We ran HSE on P substituting for S (site 3 of 3) in Y3NiAlS7 (P63) (1 in 14) and found that its computed highest occupied to lowest unoccupied eigenvalue gap is 1.298 eV, its M<sub>tot</sub> per cell is 3 Bohr magnetons and its highest spin magnetic moment among all atomic sites is 1.380 Bohr magnetons.

We ran r²SCAN on Al<sub>4</sub>Se<sub>2</sub>SiSn (I-4) and found that its transverse acoustic velocity v<sub>T</sub> in polycrystalline form is 3.051 km s⁻¹ and its Debye temperature derived from elastic moduli is 345.4 K.

When a neutral Al-on-Ru antisite (next to 8 Al, 3 Ni and 3 Ru) in Ru2CoNi3Al6 (P3m1) (48-atom cell) is calculated with r2SCAN+rVV10, the mean density of states in a window of roughly ±0.4 eV centred on E<sub>F</sub> is 0.417 states/eV per atom.

We ran r2SCAN+rVV10 on substitutional vanadium on the copper site in chalcostibite copper antimony disulfide (on 1 of 8 sublattice sites) and found that its M<sub>tot</sub> per cell is 2.074 Bohr magnetons and its highest spin magnetic moment among all atomic sites is 1.976 Bohr magnetons.

When a neutral platinum vacancy (site 3 of 3) in HfPt<sub>3</sub>Se<sub>6</sub>Te<sub>2</sub> (P3m1) (vs. pure elements, 36 atoms/cell) is calculated with r²SCAN (remark: doubtful: it includes the strain energy of another functional's geometry), the defect formation energy is 2.74 eV.

We ran r2SCAN+rVV10+SOC on substitutional aluminum on the mercury site in Cd<sub>2</sub>HgTe<sub>3</sub> (Cc) (on 1 of 6 sublattice sites) (remark: doubtful: it includes the strain energy of another functional's geometry) and found that its ΔE<sub>sub</sub> is 0.07 eV.

When the (1 0 0) B<sub>2</sub>La<sub>2</sub>N<sub>3</sub>Ni<sub>2</sub>Y surface (I4/mmm) (film 3.6 angstroms in thickness) is calculated with HSE, the E<sub>vac</sub> − E<sub>F</sub> is 2.65 eV.

We ran r2SCAN+SOC on substitutional gallium on the tin site in Sn<sub>2</sub>Ta (I4/mcm) (on 1 of 16 sublattice sites) (remark: doubtful: it includes the strain energy of another functional's geometry) and found that its ΔE<sub>sub</sub> is -0.09 eV.

We ran GGA-PBEsol on substitutional tin on the antimony site in CaPt<sub>5</sub>Sb (P-1) (on 1 of 6 sublattice sites) (remark: doubtful: the cells may differ in a second way, such as a distortion that only some of them made, so their differences needn't come from the stated change) and found that its cell parameter a is 5.319 Å, its lattice parameter b is 5.298 Å and its c-axis length is 10.65 Å.

We ran rev-vdW-DF2 on Sc substituting for Sr (site 3 of 5) in Sr5Ca3Si4 (Pm) (1 in 10) and found that its computed largest spacing between adjacent energy levels near the Fermi level is 0.303 eV and its computed highest occupied to lowest unoccupied eigenvalue gap is 0.000 eV.

We ran HSEsol on the (0 1 0) F<sub>5</sub>Rb<sub>2</sub>Ti surface (Immm) (film 6.3 angstroms in thickness) (remark: doubtful: this k-mesh is coarse for a metal) and found that its VBM depth below vacuum is 3.74 eV.

We ran HSE on substitutional chlorine on the carbon site in silver tetracyanoborate (P-43m) (on 1 of 12 sublattice sites) and found that its computed largest spacing between adjacent energy levels near the Fermi level is 3.040 eV, its computed highest occupied to lowest unoccupied eigenvalue gap is 3.040 eV, its M<sub>tot</sub> per cell is 1 Bohr magnetons and its highest spin magnetic moment among all atomic sites is 0.608 Bohr magnetons.

When a neutral sulfur vacancy (next to 1 Mg and 3 Y) in CrMg<sub>2</sub>S<sub>8</sub>Y<sub>3</sub> (R-3m) (28-site supercell) is calculated with r2SCAN+rVV10, the M<sub>tot</sub> per cell is 6 Bohr magnetons and the highest spin magnetic moment among all atomic sites is 2.962 Bohr magnetons.

We ran HSE03 on a (101) film of manganese(II) nitride (around 11 Å in thickness) (remark: not the ground state; doubtful: this k-mesh is coarse for a metal) and found that its E<sub>vac</sub> − E<sub>F</sub> is 3.47 eV.

We ran r2SCAN+D3(BJ) on a neutral S vacancy in Zr3SSe5 (P3m1) (36-atom cell) and found that its mean outward relaxation of the nearest neighbours around the defect is 0.079 Å and its displacement d<sub>max</sub> of the most displaced host atom is 0.083 Å.

We ran OFR2 on Cu<sub>2</sub>O<sub>5</sub>Y<sub>2</sub> (C2/m) and found that its mean density of states in a window of roughly ±0.2 eV centred on E<sub>F</sub> is 0.295 states/eV per atom.